Calculated properties

Task: estimate the r2SCAN result for hafnium gallium carbide (Hf$_{4}$GaC$_{2}$) [Cmcm].
Answer: ρλ product along the least favorable axis 28.7 ×10⁻¹⁶ Ω m²